Calculated properties

Formula & Symmetry & Method & Valence-band separation Ev1 − Ev2 [eV] \\
\hline
Ba2ScInS5 & Cmc21 & r²SCAN+rVV10 & 0.00 \\
YGe2NbO8 & I-4m2 & r2SCAN & 0.04 \\
Rb3HoTm2O6 & C2/m & r2SCAN & 0.00 \\
AgHgF3 & R3c & r2SCAN & 0.00 \\
Cs2B12H12 & Fm-3 & r2SCAN & 0.00 \\
RbInH4 & I41/a & r2SCAN & 0.42 \\
ordered AgGaSe1.5S0.5 & C2 & r2SCAN & 0.19 \\
K2IBr & R-3m & r²SCAN+rVV10 & 0.00 \\
K2ErBiSe4 & P2/m & r²SCAN+rVV10 & 0.29 \\
Al4(PO4)3(OH)3 & C2/c & r2SCAN & 0.00 \\
Ag2HgGeTeS3 & Cm & r²SCAN+rVV10 & 0.34 \\
NaAc2TaO6 & P21/c & r2SCAN & 0.00 \\